{"compound": "adsorbate-free Cu(111)", "system": "surface Cu atom (bonded to 9 Cu, and to O of the adsorbate; level with the adsorbate-free surface's top heavy atom) beside reacted MoOCl4 (split into Cl3MoO (on Cu) and Cl (on Cu)), adsorbate coverage of 1.14 per nm²", "method": "r2SCAN+rVV10", "remark": "other products may be lower", "shortest bond length Cu-Cu [Å]": 2.47, "longest bond length Cu-Cu [Å]": 2.59, "bond length Cu-O (to the adsorbate) [Å]": 2.10}